DFT results

r²SCAN+rVV10 gives the etch step (*Ge)(*GeH)2Ge(CH3) + H2O(g) → (*Ge)(*GeH)Ge(CH3)(OH) + *GeH2 (H2O breaking the Ge-Ge chain bond) on H-covered Ge(110) with one adatom bound to each topmost Ge (supercell cross-section 1.36 nm²) (remark: the saddle covers only part of the step) a change in the slab's outward dipole per simulation cell on going from the unreacted surface to the saddle point of -0.01 e Å, a Hirshfeld charge on the reacting O atom at the transition state of -0.19 e and a Hirshfeld charge on the reacting H atom at the transition state of 0.03 e.